compound & space group & case & functional & remark & result & measured \\
\hline
Ba1 Cu2 Te2 & Pnma, orthorhombic & - & r²SCAN+rVV10 & - & bulk modulus 55 GPa & - \\
Ag3 Ca1 Ge1 & P4/nmm, tetragonal & - & r²SCAN+rVV10 & - & calculated band gap 0.00 eV & - \\
As1 In1 Te1 Zn1 & R3m, rhombohedral & - & Boltzmann equation in r²SCAN & - & relative coherence contribution to the lattice thermal conductivity at 300 K (BTE, r2SCAN) 0.57 %; ratio of maximum to minimum directional lattice thermal conductivity at 300 K from the Boltzmann transport equation with the r2SCAN functional 1.24; r2SCAN BTE phonon thermal conductivity κph in the direction of poorest heat conduction at 300 K 10.14 W/mK; mean phonon Γ/ω (r2SCAN, 300 K) 1.5 %; lattice thermal conductivity (κxx + κyy + κzz)/3 at 300 K (r2SCAN, BTE) 11.77 W/mK & - \\
Cd1 Ge2 Mg1 P4 & I-4, tetragonal & - & DFT-r2SCAN & - & cell volume per atom 22.2 Å3/atom & - \\
Au1 Sb1 Sr2 & Fm-3m, cubic & - & G₀W₀@HSE06 with spin-orbit coupling & - & signed inversion gap at the G0W0 level (negative when bands are inverted) 0.91 eV; energy margin of the topological classification (G0W0) 0.91 eV & - \\
K3Pd2O4 & Cmcm & - & r²SCAN, with independent particles & - & film k at 193 nm 1.25; film RI at 193 nm 1.43; film thickness required to reach an optical density of 3 at 193 nm 87 nm & - \\
Ga2 Pb1 Te1 (211) surface & I-42d, tetragonal & - & r²SCAN+rVV10 & - & specific surface energy 0.50 J/m^2 & - \\
Sc4SbTe3 & P63/mmc & - & r²SCAN+rVV10 & - & bulk modulus 71 GPa & - \\
Ca1 In1 & I4/mmm, tetragonal & - & r²SCAN+rVV10 & - & formation energy -0.59 eV atom⁻¹ & - \\
β-CrO(OH) & Pmn2₁, orthorhombic & - & Boltzmann equation in r²SCAN+U & - & coherence fraction κC/κL at 300 K (r2SCAN+U, BTE) 0.22 %; mean phonon Γ/ω at 300 K (r2SCAN+U BTE) 0.44 % & - \\
Cu2 Hg1 In2 S5 & C2, monoclinic & - & DFT-r2SCAN & - & density ρ 5.39 g/cm3; energy above the convex hull of competing phases 13 meV/atom; cohesive energy 3.33 eV atom⁻¹ & - \\
α-Al₄SiC₄ & - & - & r²SCAN+rVV10 & - & max. principal κL (300 K, BTE, r2SCAN) 33.41 W/mK & - \\
alpha-BiB₃O₆ & C2, monoclinic & - & strained cells' levels (r²SCAN, without spin-orbit coupling) & - & deformation potential constant E1 for electrons 2.9 eV & - \\
Mg3ZnTe4 & I-42m & temperature: 300 & r²SCAN+rVV10 & - & κL along c at 300 K (r2SCAN-BTE) 10.94 W/mK & - \\
NaNdBr4 & P-1 & gap: G0W0 & the Bethe-Salpeter equation (on r²SCAN's bands, from G0W0's gap) & 4f levels left out & calculated energy of the lowest optically active exciton (with Eg from G0W0) 5.31 eV & - \\
O5 Sr1 Zr2 & Pnma, orthorhombic & - & r²SCANh & - & cell volume per atom 14.8 Å3/atom & - \\
In1 S3 Sc1 & Cmc2₁, orthorhombic & - & r²SCAN+rVV10 & - & r2SCAN phonon thermal conductivity in the a direction at 300 K from Boltzmann transport theory 8.38 W/mK; component of the lattice thermal conductivity tensor along b at 300 K (DFT-r2SCAN, BTE) 1.39 W/mK; κL along c at 300 K (r2SCAN-BTE) 5.93 W/mK; phonon mean free path at which the normalized cumulative κL reaches 0.5 (BTE with r2SCAN, T = 300 K) 60.6 nm; isotope-pure κph at T = 300 K, averaged over directions (BTE, r2SCAN) 5.25 W/mK; four-phonon scattering rate of heat-carrying phonons normalized to their total rate at 300 K (Boltzmann equation, r2SCAN functional) 10.8 % & - \\
antiperovskite La₃InO & - & - & r²SCAN+rVV10 & - & density ρ 7.01 g/cm3; energy above the convex hull of competing phases -75 meV/atom; cohesive energy 5.26 eV atom⁻¹; D(EF) 0.52 per eV per atom & - \\
Hg2 Se1 Te3 Zn2 & C2, monoclinic & - & r²SCAN+rVV10 & - & r2SCAN phonon thermal conductivity in the a direction at 300 K from Boltzmann transport theory 0.94 W/mK; component of the lattice thermal conductivity tensor along b at 300 K (DFT-r2SCAN, BTE) 0.79 W/mK; κL along c at 300 K (r2SCAN-BTE) 0.99 W/mK; phonon mean free path at which the normalized cumulative κL reaches 0.5 (BTE with r2SCAN, T = 300 K) 31.4 nm; isotope-pure κph at T = 300 K, averaged over directions (BTE, r2SCAN) 0.90 W/mK; four-phonon scattering rate of heat-carrying phonons normalized to their total rate at 300 K (Boltzmann equation, r2SCAN functional) 26.6 % & - \\
La2 O5 Sn1 & Pnma, orthorhombic & temperature: 300 & Boltzmann equation in the hybrid HSE06 & - & average lattice thermal conductivity at 300 K (HSE06) 5.1 W/mK; κL along the lowest-κ direction at 300 K (HSE06, BTE) 3.58 W/mK; anisotropy factor κ_lat(max)/κ_lat(min) at T = 300 K from the BTE with the HSE06 hybrid functional 2.20; mean ratio of phonon linewidth to phonon frequency at 300 K from the Boltzmann equation with HSE06 force constants 2.60 %; wave-like tunneling fraction of κL at 300 K from the Boltzmann transport equation with HSE06 8.71 % & - \\
Fe3Pd4 & C2/m & - & DFT-r2SCAN & - & cell volume per atom 13.9 Å3/atom & - \\
O3 Sm2 & C2/m, monoclinic & - & DFT-r2SCAN & 4f levels left out & calculated band gap 4.28 eV & O3 Sm2 (B-form, C2/m): optical gap = 5.04 eV (film, 298 K, UV absorption edge) \\
natisite-type Li₂TiGeO₅ & - & - & DFT-r2SCAN & - & density ρ 3.68 g/cm3; energy above the convex hull of competing phases 1 meV/atom; cohesive energy 5.41 eV atom⁻¹ & - \\
Sc5 Si3 & P6₃/mcm, hexagonal & - & phonons alone in r²SCAN, at 300 K & - & electronic mean free path ℓ at T = 300 K from r²SCAN, with any spin–orbit coupling correction included 3.6 nm; phonon contribution to the electrical resistivity at 300 K 94.84 micro-ohm cm & resistivity = 143 μΩ cm (293 K) \\
Cu1 Ga1 S1 Te1 & Cc, monoclinic & - & r²SCAN+rVV10 & - & r2SCAN phonon thermal conductivity in the a direction at 300 K from Boltzmann transport theory 8.79 W/mK; component of the lattice thermal conductivity tensor along b at 300 K (DFT-r2SCAN, BTE) 7.80 W/mK; κL along c at 300 K (r2SCAN-BTE) 9.45 W/mK; phonon mean free path at which the normalized cumulative κL reaches 0.5 (BTE with r2SCAN, T = 300 K) 156.1 nm; isotope-pure κph at T = 300 K, averaged over directions (BTE, r2SCAN) 8.97 W/mK; four-phonon scattering rate of heat-carrying phonons normalized to their total rate at 300 K (Boltzmann equation, r2SCAN functional) 12.0 % & - \\
LiAlTe2 & I-42d & (101) surface & DFT-r2SCAN & - & specific surface energy 0.40 J/m^2 & - \\
Er2 O5 S2 Ti2 & I4/mmm, tetragonal & - & DFT-r2SCAN & - & bulk modulus 149 GPa & - \\
Al7 Ni3 & Im-3m, cubic & - & DFT-PBEsol & - & cell volume per atom 14.4 Å3/atom & - \\
SrCaYBiO6 & P-1 & - & DFT-r2SCAN & - & formation energy -2.66 eV atom⁻¹ & - \\
Pr2PdO4 & I4/mmm & - & DFT-r2SCAN & - & formation energy -2.74 eV atom⁻¹ & - \\
Ti3ON & R3c & - & DFT-r2SCAN & - & relative spread of the superconducting gap over the Fermi surface (r2SCAN, with any SOC correction) 15 %; r2SCAN London penetration depth λL in the clean limit, including any SOC correction 82 nm; clean-limit coherence length (r2SCAN, with any SOC correction) 28 nm; electron–phonon coupling constant times mean square phonon energy (r2SCAN, including any spin–orbit correction) 957 meV²; ω_log 31.6 meV & - \\
Al4 Ga1 Sb5 & Imm2, orthorhombic & - & r²SCAN+rVV10 & - & formation energy -0.23 eV atom⁻¹ & - \\